Simulation summary

With HISS, we obtain for the (110) face of tetragonal Mn₄Fe₂PtNi₃ (No. 99) (slab thickness = 6.0 Å) a calculated VBM–CBM gap of 0.0 eV.

With r²SCAN, we obtain for the (010) face of monoclinic sodium nickel dioxide (NaNiO₂) (No. 14) (slab thickness = 9.0 Å) an E_surf of 1.2 J/m2.

Calculations on the (100) face of tetragonal BaPdP (No. 109) (slab thickness = 10.9 Å) with r²SCAN yield an E_surf of 0.9 J/m2.

Calculations on the (010) face of orthorhombic Mo₂Co₃Si₄ (No. 44) (slab thickness = 11.6 Å) with PBEsol+DMFT yield a maximum PM-phase persistent d-shell moment of 0.204 μ_B, a maximum equal-time d-shell moment of 1.824 μ_B and a QP mass enhancement of 1.195.

Calculations on the (101) face of tetragonal palladium monosulfide (PdS) (No. 131) (slab thickness = 15.1 Å) with r²SCAN yield a calculated VBM–CBM gap of 0.1 eV. As measured, PdS (P42/m) has a band gap of 1.6 eV (approximate, n-type).

Calculations on the (10-10) face of hexagonal Y₆FeSn₂ (No. 189) (slab thickness = 7.0 Å) with PBEsol+SOC yield a work function of 3.2 eV.

Calculations on the (100) face of tetragonal YAuO (No. 129) (slab thickness = 5.7 Å) with r2SCAN+rVV10 yield an E_surf of 1.3 J/m2.

Calculations on rhombohedral Co₃NiCu₃ (No. 160) with MACE-MPA-0 (machine-learned potential) yield a modulus of rigidity (Hill average) of 76.32 GPa, an E_Hill of 199.2 GPa, an elastic tensor component C11 of 311.4 GPa, an elastic tensor component C12 of 131.7 GPa, an elastic tensor component C13 of 84.93 GPa and an elastic tensor component C33 of 309.2 GPa.